DFT results

bare β-Ga2O3(010), Cl atom (bonded to 2 Ga of the surface) of the adsorbed product of the step TiCl4 → TiCl3* + Cl*, coverage 0.73 per nm² by r²SCAN on r²SCAN+rVV10 geometries (remark: the surface is metastable, as it has a lower form; the product may have lower forms) → Bader charge on Cl in the ground state -0.55 e, Bader atomic charge q(Cl) in the core-hole final state, hole charge counted 0.09 e, Bader electron gain ΔN of the adsorbate in response to core ionization (overestimates the transferred charge) 0.31
bare Ru(0001), Cl atom (in Cl4W; bonded to W) of reacted WCl6 (split into Cl4W (on Ru) and 2 × Cl (on Ru)), coverage 0.99 per nm² by r²SCAN on r²SCAN+rVV10 geometries (remark: other products may be lower) → Bader charge on Cl in the ground state -0.51 e, Bader atomic charge q(Cl) in the core-hole final state, hole charge counted 0.02 e, Bader electron gain ΔN of the adsorbate in response to core ionization (overestimates the transferred charge) 0.89
fluorinated m-HfO2(-111) at a coverage of 18.3 F atoms nm⁻², Cl atom (bonded to Mo; one of 4 alike) of intact adsorbed MoOCl4, adsorbed at an areal density of 0.76/nm² by r²SCAN on r²SCAN+rVV10 geometries (remark: the surface is metastable, as it has a lower form) → Bader charge on Cl in the ground state -0.42 e, Bader atomic charge q(Cl) in the core-hole final state, hole charge counted 0.12 e, Bader electron gain ΔN of the adsorbate in response to core ionization (overestimates the transferred charge) 0.05, range (max − min) of Cl 2p3/2 shifts over like atoms in the initial-state approximation 0.15 eV
2H-WSe2, complex formed by Re replacing W and Cl replacing Se, 2H polytype, at the measured lattice, charge 0, atom: Cl with 2 W at 2.50 Å, 2 Se at 3.05 Å and 1 Re at 3.15 Å, part of the defect by DFT-r2SCAN → ground-state Bader charge of Cl -0.58 e
clean m-ZrO2(-111), Cl atom (bonded to 2 Zr of the surface) of reacted WCl6 (split into Cl5W (on O and Zr) and Cl (on Zr)), adsorbed at an areal density of 0.75/nm² by r²SCAN on r²SCAN+rVV10 geometries (remark: other products may be lower) → Bader charge on Cl in the ground state -0.71 e, Bader atomic charge q(Cl) in the core-hole final state, hole charge counted 0.01 e, Bader electron gain ΔN of the adsorbate in response to core ionization (overestimates the transferred charge) 0.21
hydroxyl-covered anatase TiO2(001) with a terminal OH density of 4.7 × 10¹⁴ cm⁻², Cl atom (in ClH2Si; bonded to Si) of the adsorbed product of the step O-H* + SiH2Cl2 → O-SiH2Cl* + HCl, adsorbed at an areal density of 0.78/nm² by r²SCAN on r²SCAN+rVV10 geometries (remark: the real surface's full reconstruction is left out; the product may have lower forms) → Bader charge on Cl in the ground state -0.76 e, Bader atomic charge q(Cl) in the core-hole final state, hole charge counted 0.04 e, Bader electron gain ΔN of the adsorbate in response to core ionization (overestimates the transferred charge) 0.11
(111)-oriented CoSi2 with a bare surface ending in the atomic planes Si, Co, Si, Cl atom (bonded to Si and Co of the surface; one of 2 alike) of intact adsorbed SnCl4, adsorbed at an areal density of 0.91/nm² by r²SCAN on r²SCAN+rVV10 geometries (remark: partly dissociated, with a bond stretched by over 18%; at best metastable, as a reacted form is lower) → Bader charge on Cl in the ground state -0.66 e, Bader atomic charge q(Cl) in the core-hole final state, hole charge counted -0.10 e, Bader electron gain ΔN of the adsorbate in response to core ionization (overestimates the transferred charge) 0.52
bare Mo(110), Cl atom (in Cl2W; bonded to W, and to 3 Mo of the surface) of reacted WCl6 (split into Cl2W (on Mo) and 4 × Cl (on Mo)), coverage 0.89 per nm² by r²SCAN on r²SCAN+rVV10 geometries (remark: other products may be lower) → Bader charge on Cl in the ground state -0.65 e, Bader atomic charge q(Cl) in the core-hole final state, hole charge counted -0.15 e, Bader electron gain ΔN of the adsorbate in response to core ionization (overestimates the transferred charge) 0.70
OH/H-terminated Si0.5Ge0.5(100) (OH on Si and H on Ge of each dimer, alternating sides along the row), Cl atom (bonded to Si of the surface) of reacted Cl2 (split into Cl (on Ge) and Cl (on Si)), adsorbed at an areal density of 0.82/nm² by r²SCAN on r²SCAN+rVV10 geometries (remark: one random arrangement of the alloy; other products may be lower) → Bader charge on Cl in the ground state -0.77 e, Bader atomic charge q(Cl) in the core-hole final state, hole charge counted -0.03 e, Bader electron gain ΔN of the adsorbate in response to core ionization (overestimates the transferred charge) 0.23
AlTiN2 (space group I41/amd), chlorine trapped by the nitrogen vacancy, Cl next to 3 Al, 3 Ti and 2 N by DFT-r2SCAN → partial charge on chlorine from Bader analysis -1.04 e, Bader atomic volume of chlorine 15.4 Å^3
bare Cu(100), Cl atom (bonded to Mo) of intact adsorbed MoO2Cl2, coverage 0.99 per nm² by r²SCAN on r²SCAN+rVV10 geometries (remark: at best metastable, as a reacted form is lower) → Bader charge on Cl in the ground state -0.50 e
IrSi (space group Pnma), Cl interstitial, chlorine in its most stable position, adjacent to 1 Si and 3 Ir, with off-site displacement of host Si by DFT-r2SCAN → partial charge on chlorine from Bader analysis -0.64 e, Bader atomic volume of chlorine 14.2 Å^3
bare Au(111), Cl atom (bonded to 3 Au of the surface) of the adsorbed product of the step SiH2Cl2 → SiH2Cl* + Cl*, coverage 0.86 per nm² by r²SCAN on r²SCAN+rVV10 geometries (remark: the real surface's full reconstruction is left out; the product may have lower forms) → Bader charge on Cl in the ground state -0.43 e, Bader atomic charge q(Cl) in the core-hole final state, hole charge counted 0.02 e, Bader electron gain ΔN of the adsorbate in response to core ionization (overestimates the transferred charge) 0.59
(0001) face of AlN with three quarters of its outermost aluminum atoms bound to NH2 and the remainder to NH3, Cl atom (in ClF, which has no bond to the surface; bonded to F; accepting 2 H bonds from N) of reacted ClF3 (split into ClF2 (with no bond to the surface) and F (on H)), adsorbed at an areal density of 1.00/nm² by r²SCAN on r²SCAN+rVV10 geometries (remark: the slab has an unscreened polarization field; other products may be lower; less sure, as electrons probably drifted into a level that the hole pulls down) → Bader atomic charge q(Cl) in the core-hole final state, hole charge counted 0.71 e, Bader electron gain ΔN of the adsorbate in response to core ionization (overestimates the transferred charge) 0.18
an extra Cl atom in amorphous Ru72B28, in one cell, at the most stable site, with nearby atoms Ru 2.30, Ru 2.30, Ru 2.32, Ru 2.33, Ru 2.49, Ru 2.85 Å away by DFT-r2SCAN (remark: a most stable site has a host atom moved to another place, and a lower one may have been missed; a learned potential made the glass) → AIM charge of Cl -0.49 e, approx. partial volume V_Cl 17.0 Å^3, largest single-atom displacement in the host matrix (species: B) 2.74 Å
TiB2 (space group P6/mmm), Cl trapped at a vacancy of Ti, Cl next to 6 B and 2 Ti by DFT-r2SCAN → partial charge on chlorine from Bader analysis -0.60 e, Bader atomic volume of chlorine 13.3 Å^3
clean wurtzite ZnO(10-10), Cl atom (in ClF2; bonded to 2 F, and to O of the surface) of reacted ClF3 (split into ClF2 (on O and Zn) and F (on Zn)), adsorbed at an areal density of 0.75/nm² by r²SCAN on r²SCAN+rVV10 geometries (remark: other products may be lower) → Bader charge on Cl in the ground state 1.15 e
(0001) surface of α-quartz (SiO2) with 9.7 geminal silanol groups per nm², Cl atom (bonded to Si; one of 2 alike) of intact adsorbed SiCl2, adsorbed at an areal density of 0.70/nm² by r²SCAN on r²SCAN+rVV10 geometries → Bader charge on Cl in the ground state -0.76 e, Bader atomic charge q(Cl) in the core-hole final state, hole charge counted 0.00 e, Bader electron gain ΔN of the adsorbate in response to core ionization (overestimates the transferred charge) 0.10, range (max − min) of Cl 2p3/2 shifts over like atoms in the initial-state approximation 0.07 eV
Ni2Al3 (space group P-3m1), Cl migration by the interstitial mechanism, at the highest saddle for diffusion within the (001) plane, Cl next to 1 Ni and 4 Al by DFT-r2SCAN → partial charge on chlorine from Bader analysis -1.20 e, Bader atomic volume of chlorine 17.4 Å^3
bare W(110), Cl atom (bonded to Si) of intact adsorbed Si(nPr)Cl3, coverage 0.88 per nm² by r²SCAN on r²SCAN+rVV10 geometries (remark: at best metastable, as a reacted form is lower) → Bader charge on Cl in the ground state -0.74 e
clean c-TaN(100) with a distorted structure, Cl atom (bonded to Ta of the surface) of adsorbed atomic Cl, adsorbed at an areal density of 0.65/nm² by r²SCAN on r²SCAN+rVV10 geometries (remark: the thin slab distorts; the surface is metastable, as it has a lower form) → Bader charge on Cl in the ground state -0.67 e, Bader atomic charge q(Cl) in the core-hole final state, hole charge counted -0.01 e, Bader electron gain ΔN of the adsorbate in response to core ionization (overestimates the transferred charge) 0.34
InAs(110) (clean surface), Cl atom (bonded to In of the surface) of the adsorbed product of the step HfCl4 → HfCl3* + Cl*, adsorbed at an areal density of 0.64/nm² by r²SCAN on r²SCAN+rVV10 geometries (remark: the product may have lower forms) → Bader charge on Cl in the ground state -0.64 e, Bader atomic charge q(Cl) in the core-hole final state, hole charge counted 0.05 e, Bader electron gain ΔN of the adsorbate in response to core ionization (overestimates the transferred charge) 0.25
InP(110) (clean surface), Cl atom (bonded to In of the surface) of reacted Si2Cl6 (split into Cl5Si2 (on P) and Cl (on In)), adsorbed at an areal density of 0.68/nm² by r²SCAN on r²SCAN+rVV10 geometries (remark: other products may be lower) → Bader charge on Cl in the ground state -0.64 e, Bader atomic charge q(Cl) in the core-hole final state, hole charge counted 0.05 e, Bader electron gain ΔN of the adsorbate in response to core ionization (overestimates the transferred charge) 0.25
bare Ge(100) p(2×2) surface with tilted dimers, Cl atom (in Cl2Si; bonded to Si; one of 2 alike) of the adsorbed product of the step SiCl3* → SiCl2* + Cl* (earlier: Si2Cl6 dissociates at its bond to SiCl3; SiCl3 = trichlorosilyl), adsorbed at an areal density of 0.78/nm² by r²SCAN on r²SCAN+rVV10 geometries (remark: the product may have lower forms) → Bader charge on Cl in the ground state -0.73 e, Bader atomic charge q(Cl) in the core-hole final state, hole charge counted -0.01 e, Bader electron gain ΔN of the adsorbate in response to core ionization (overestimates the transferred charge) 0.55, range (max − min) of Cl 2p3/2 shifts over like atoms in the initial-state approximation 0.15 eV
MoSi2 (space group I4/mmm), Cl trapped at a vacancy of Mo, Cl next to 5 Si by DFT-r2SCAN → partial charge on chlorine from Bader analysis -1.03 e, Bader atomic volume of chlorine 16.0 Å^3